Computed values

cubic PbF2(110) grown on cubic GaAs(110)
functional: r²SCAN+rVV10 with HSE06 band edges
valence band offset ΔEv (positive if lower in GaAs): -3.35 eV
conduction band offset ΔEc (positive if lower in GaAs): 0.776 eV

cubic Nb(110)/orthorhombic BaZnF4(010)
functional: r²SCAN+rVV10
remark: this method failed a lab check: work of separation
W_sep: 0.640 J/m^2

trigonal CaZn2P2(0001)/orthorhombic LaOS(110)
functional: r²SCAN+rVV10
W_sep: 0.708 J/m^2
shortest distance across the interface: 2.33 Å
interface dipole (ID): 0.988 eV

cubic BaF2(110) grown on orthorhombic Ta3N5(001)
functional: r²SCAN+rVV10 with HSE06 band edges
valence band offset ΔEv (positive if lower in Ta3N5): -5.18 eV
conduction band offset ΔEc (positive if lower in Ta3N5): 1.42 eV

cubic ZrO2(111)/cubic HfO2(111)
functional: r²SCAN+rVV10
W_sep: 2.53 J/m^2
shortest distance across the interface: 2.19 Å
interface dipole (ID): -0.0787 eV

Pm-3m CoGa(110) on P-3m1 La2O3(01-11)
functional: r²SCAN+rVV10
remark: this method failed a lab check: work of separation
W_sep: 1.09 J/m^2

hexagonal AlB2(10-12)/hexagonal Ti3Se4(10-10)
functional: r²SCAN+rVV10
shortest distance across the interface: 2.11 Å

cubic Ag(100)/cubic RbCl(100)
functional: r²SCAN+rVV10
remark: this method failed a lab check: work of separation
W_sep: 0.343 J/m^2

film of cubic SrMg(111) on tetragonal SrAu2O4(100)
functional: r²SCAN+rVV10 with HSE06 band edges
remark: this method failed a lab check: a barrier's change between two metals on one substrate
Ec − EF at the interface: 0.277 eV
EF − Ev at the interface: 2.85 eV

CaAgTl (P-6m2)
functional: r2SCAN
magnetic moment per atom: 0.00 μB/atom

cubic Al(100)/tetragonal SrMoO4(001)
functional: r²SCAN+rVV10
shortest distance across the interface: 1.83 Å
interface dipole (ID): 0.912 eV

Hf2ZnN (#194)
functional: PBEsol
magnetic moment per atom: 0.00 μB/atom